DFT results

At the DD-PBE0 on HSE06 geometries level, W(Hf)-Sc(Hf) in monoclinic hafnium oxide (space group P21/c) (charge +2, spin 1/2, about C1 symmetry, nucleus: O with 2 Hf at 2.14 to 2.25 Å and 1 Sc at 2.18 Å, with the most spin) shows an isotropic hyperfine interaction with the oxygen-17 nucleus of -42.3 MHz, a ¹⁷O dipolar hyperfine coupling T (A∥ = a_iso + 2T) of -122 MHz, a ¹⁷O quadrupolar coupling constant CQ of -14.5 MHz and a N↑ − N↓ in the atom's Voronoi cell of 0.826 electrons.
According to HSE06 hybrid DFT, In(Sn)-In(Sn) in rutile tin dioxide (space group P42/mnm) (charge +1, spin 3/2, about C1 symmetry, nucleus: O with 1 Sn at 2.13 Å and 2 In at 2.22 to 2.29 Å, with the most spin) (remark: a lower, rearranged state exists; a state with opposed spins is lower; the ground state is unsure) has an isotropic hyperfine interaction with the oxygen-17 nucleus of -16.7 MHz, a ¹⁷O dipolar hyperfine coupling T (A∥ = a_iso + 2T) of -44.2 MHz, a ¹⁷O quadrupolar coupling constant CQ of -14.1 MHz, a η of 0.20, a N↑ − N↓ in the atom's Voronoi cell of 0.925 electrons and a local s-channel spin population (PAW-sphere projection) of 0.013 electrons.
According to PBEsol on HSE06 geometries, Ti on Hf's site next to a vacancy of Si in HfSiO4 (space group I41/amd) (charge -1, spin 1/2, about C2v symmetry, nucleus: O with 1 O at 1.31 Å and 2 Hf at 2.14 to 2.81 Å, with the most spin, mean of 2 alike) has an isotropic hyperfine interaction with the oxygen-17 nucleus of -18.3 MHz, a ¹⁷O dipolar hyperfine coupling T (A∥ = a_iso + 2T) of -80.8 MHz and a N↑ − N↓ in the atom's Voronoi cell of 0.479 electrons.
According to HSE06 hybrid DFT, N(O)-Ga(Mg) in rock salt magnesium oxide (charge +1, spin 1/2, about C2v symmetry, nucleus: O with 6 Mg at 2.08 to 2.11 Å, 3.04 Å from the atom with the most spin, mean of 4 alike) has an isotropic hyperfine interaction with the oxygen-17 nucleus of -0.41 MHz, a ¹⁷O dipolar hyperfine coupling T (A∥ = a_iso + 2T) of -1.41 MHz, a ¹⁷O quadrupolar coupling constant CQ of 0.14 MHz, a η of 0.29, a N↑ − N↓ in the atom's Voronoi cell of 0.006 electrons and a local p-channel spin population (PAW-sphere projection) of 0.006 electrons.
According to DD-PBE0 on HSE06 geometries, Ti(Ga)-Si(Ga) in monoclinic gallium oxide (charge +1, spin 1/2, on the Ga site with 4 O at a mean 1.84 Å and the Ga site with 6 O at a mean 2.00 Å, about Cs symmetry, nucleus: O with 2 Ga at 1.82 to 1.93 Å and 1 Ti at 2.00 Å, 2.0 Å from the atom with the most spin, mean of 2 alike) has an isotropic hyperfine interaction with the oxygen-17 nucleus of 5.05 MHz, a ¹⁷O dipolar hyperfine coupling T (A∥ = a_iso + 2T) of -2.28 MHz, a ¹⁷O quadrupolar coupling constant CQ of -3.96 MHz and a N↑ − N↓ in the atom's Voronoi cell of 0.019 electrons.
According to PBEsol on HSE06 geometries, V(O)-Ga(Hf) in ordered Hf0.5Zr0.5O2 (space group Pc) (polar orthorhombic phase, Hf and Zr in alternate (001) planes, charge 0, spin 1/2, on the O site with 2 Hf and 1 Zr at a mean 2.11 Å, about C1 symmetry, nucleus: O with 2 Zr at 2.09 to 2.21 Å, 1 Hf at 2.19 Å and 1 Ga at 2.27 Å, 2.27 Å from the atom with the most spin) (remark: this charge is never the stable one) has an isotropic hyperfine interaction with the oxygen-17 nucleus of -11.4 MHz, a ¹⁷O dipolar hyperfine coupling T (A∥ = a_iso + 2T) of -2.34 MHz, a ¹⁷O quadrupolar coupling constant CQ of -1.67 MHz and a N↑ − N↓ in the atom's Voronoi cell of 0.019 electrons.
According to PBEsol on HSE06 geometries, N on O's site next to a vacancy of Y in cubic Y2O3 (space group Ia-3) (charge +1, spin 1/2, on the Y site with 6 O at a mean 2.28 Å, about C1 symmetry, nucleus: O with 4 Y at 2.27 to 2.33 Å, 3.84 Å from the atom with the most spin, mean of 2 alike) has an isotropic hyperfine interaction with the oxygen-17 nucleus of -1.90 MHz, a ¹⁷O dipolar hyperfine coupling T (A∥ = a_iso + 2T) of -1.45 MHz, a ¹⁷O quadrupolar coupling constant CQ of -0.79 MHz and a N↑ − N↓ in the atom's Voronoi cell of 0.010 electrons.
At the DD-PBE0 on HSE06 geometries level, Li(i)-B(Si) in quartz (silica) (space group P3221) (charge -1, spin 1/2, about C1 symmetry, nucleus: O with 2 Si at 1.60 to 1.70 Å, 1.7 Å from the atom with the most spin) (remark: this charge is never the stable one) shows an isotropic hyperfine interaction with the oxygen-17 nucleus of -133 MHz, a ¹⁷O dipolar hyperfine coupling T (A∥ = a_iso + 2T) of -20.9 MHz, a ¹⁷O quadrupolar coupling constant CQ of -4.57 MHz and a N↑ − N↓ in the atom's Voronoi cell of 0.145 electrons.
According to DD-PBE0 on HSE06 geometries, Zr(Al)-Ge(Al) in alpha-alumina (charge -1, spin 1/2, about C3 symmetry, nucleus: O with 4 Al at 1.81 to 2.02 Å, 4.2 Å from the atom with the most spin, mean of 3 alike) has an isotropic hyperfine interaction with the oxygen-17 nucleus of -3.62 MHz, a ¹⁷O dipolar hyperfine coupling T (A∥ = a_iso + 2T) of -0.46 MHz and a N↑ − N↓ in the atom's Voronoi cell of 0.003 electrons.
According to r2SCAN on HSE06 geometries, F(i)-Cl(O) in monoclinic zirconia (charge +1, spin 1/2, on the O site with 3 Zr at a mean 2.09 Å, about C1 symmetry, nucleus: O with 3 Zr at 2.04 to 2.14 Å, 2.57 Å from the atom with the most spin) (remark: this charge is never the stable one; in a test radical the isotropic part was over 25% off the all-electron value) has an isotropic hyperfine interaction with the oxygen-17 nucleus of -6.80 MHz and a ¹⁷O dipolar hyperfine coupling T (A∥ = a_iso + 2T) of -4.66 MHz.
According to HSE06 hybrid DFT, H(i)-N(O) in quartz-type germanium dioxide (charge +1, spin 1/2, about C1 symmetry, nucleus: O with 2 Ge at 1.73 to 1.75 Å, 2.73 Å from the atom with the most spin) has an isotropic hyperfine interaction with the oxygen-17 nucleus of -8.04 MHz, a ¹⁷O dipolar hyperfine coupling T (A∥ = a_iso + 2T) of -5.21 MHz, a ¹⁷O quadrupolar coupling constant CQ of -7.44 MHz, a η of 0.59, a N↑ − N↓ in the atom's Voronoi cell of 0.027 electrons and a local s-channel spin population (PAW-sphere projection) of 0.001 electrons.
At the HSE06 hybrid DFT level, N(O)-La(Zr) in zircon-type ZrSiO4 (charge +1, spin 1/2, about C1 symmetry, nucleus: O with 1 Si at 1.60 Å and 2 Zr at 2.12 to 2.50 Å, 2.28 Å from the atom with the most spin) (remark: a lower, rearranged state exists) shows an isotropic hyperfine interaction with the oxygen-17 nucleus of -27.5 MHz, a ¹⁷O dipolar hyperfine coupling T (A∥ = a_iso + 2T) of -19.5 MHz, a ¹⁷O quadrupolar coupling constant CQ of 3.53 MHz, a η of 0.54, a N↑ − N↓ in the atom's Voronoi cell of 0.110 electrons and a local s-channel spin population (PAW-sphere projection) of 0.004 electrons.
According to r2SCAN on HSE06 geometries, Re on Ti's site in tetragonal SrTiO3 (space group I4/mcm) (charge 0, spin 3/2, about C4h symmetry, nucleus: O with 2 Ti at 1.93 to 1.98 Å and 3 Sr at 2.75 to 2.76 Å, 4.38 Å from the atom with the most spin, mean of 24 alike) (remark: some of the distortion may be the host's own; in a test radical the isotropic part was over 25% off the all-electron value) has an isotropic hyperfine interaction with the oxygen-17 nucleus of -0.10 MHz and a ¹⁷O dipolar hyperfine coupling T (A∥ = a_iso + 2T) of -0.20 MHz.
At the DD-PBE0 on HSE06 geometries level, the point defect Mn(Ti) in rutile (titanium dioxide) (charge +1, spin 2, about C1 symmetry, nucleus: O with 1 Mn at 1.86 Å and 2 Ti at 1.95 to 1.96 Å, 1.86 Å from the atom with the most spin) (remark: a lower, rearranged state exists) shows an isotropic hyperfine interaction with the oxygen-17 nucleus of 2.47 MHz, a ¹⁷O dipolar hyperfine coupling T (A∥ = a_iso + 2T) of 1.91 MHz, a ¹⁷O quadrupolar coupling constant CQ of -4.11 MHz and a N↑ − N↓ in the atom's Voronoi cell of 0.015 electrons.
At the PBEsol on HSE06 geometries level, O(i)-Hf(La) in hexagonal lanthanum oxide (charge +2, spin 1/2, about C1 symmetry, nucleus: O with 1 O at 2.43 Å and 5 La at 2.65 to 2.77 Å, with the most spin) shows an isotropic hyperfine interaction with the oxygen-17 nucleus of -37.3 MHz, a ¹⁷O dipolar hyperfine coupling T (A∥ = a_iso + 2T) of -80.7 MHz, a ¹⁷O quadrupolar coupling constant CQ of -8.73 MHz and a N↑ − N↓ in the atom's Voronoi cell of 0.555 electrons.